formula  case  functional  remark  result
gas-phase ion-pair formation e⁻ + NEt3 → CH3CHN(CH2CH3)2⁺ + H⁻ + e⁻  parent molecule: triethylamine  ωB97M-V//ωB97X-D3(BJ)  not checked against measurements  thermochemical onset at 0 K 7.89 eV
interface between Si<sub>4</sub>O<sub>5</sub>N<sub>2</sub> and Si(001)  Si dangling bond (backed by three Si, a centre of the Pb family) near the interface, 0.9 Å into the Si from interface 1, total charge 0, reaction: Si-H + H′2 → Si-H′ + HH′  r2SCAN + harmonic transition-state theory  one path at one site in one model; only H's modes are counted; no tunnelling; the same calculation in HSE06 missed its lab check  factor by which the forward reaction is faster with hydrogen than with deuterium at 125 °C 3.2; factor by which the forward reaction is faster with hydrogen than with deuterium at 400 °C 2.2; KIE (k<sub>H</sub>/k<sub>D</sub>) of the reverse reaction at 125 °C 3.1; KIE (k<sub>H</sub>/k<sub>D</sub>) of the reverse reaction at 400 °C 2.2